DFT results

Q: What does HSE06@PBE give for zincblende aluminum phosphide(110) (3.9-Å-thick slab)?
A: The calculated direct band gap is 3.251 eV.
Measurements on bulk AlP (zincblende, F-43m) find a smallest direct gap of 3.63 eV (at zone centre, extrapolated to 0 K).

Q: What does GGA-PBEsol give for NdMn2Si2(100) (space group I4/mmm, tetragonal) (3.9-Å-thick slab)?
A: The work function is 3.88 eV.

Q: What does GGA-PBE give for ordered Cd0.25Hg0.25Zn0.5S(11-20) (space group P3m1, trigonal) (10.0-Å-thick slab)?
A: The ionization potential (IP) is 5.87 eV.

Q: What does HSE06 give for NiCu2(111) (space group Fm-3m, cubic) (15.9-Å-thick slab)?
A: The calculated band gap is 0.00 eV.

Q: What does LDA give for Ta2MoCo(110) (space group Fm-3m, cubic) (8.9-Å-thick slab) (remark: doubtful: it includes the strain energy of another functional's geometry)?
A: The surface energy γ is 3.00 J m-2.

Q: What does RPBE give for a (11-20) slab of ZnSiN2 (zinc silicon nitride) (space group R-3m, rhombohedral) (4.2-Å-thick slab)?
A: The work function is 4.04 eV.

Q: What does GGA-PBEsol give for NiFe(11-20) (space group P-6m2, hexagonal) (3.7-Å-thick slab)?
A: The work function is 4.40 eV.

Task: estimate the GGA-PBE result for the (11-20) surface of MgZn2Te3 (space group P3m1) (4.4 Å film).
Answer: ionization potential (IP) 5.51 eV

Q: What does GGA-PBEsol give for Ta2NbN3 (space group Imm2)?
A: The density of states N(E) averaged over approximately EF ± 0.4 eV is 0.118 states/eV per atom.

Task: estimate the GGA-PBEsol result for N substituting for B in Sc3BIn (space group R-3m) (1 in 7) (remark: doubtful).
Answer: density of states N(E) averaged over approximately EF ± 0.4 eV 0.713 states/eV per atom

Q: What does optB88-vdW give for ordered ZnS0.8Se0.2 (space group R3m, rhombohedral)?
A: The calculated band gap is 1.58 eV.

Q: What does GGA-PBE give for a neutral Pt vacancy (VPt) in BaPtAs (space group P213, cubic) (24-atom host supercell, chemical potentials taken from the elemental phases) (remark: doubtful: it includes the strain energy of another functional's geometry)?
A: The formation enthalpy is 1.16 eV.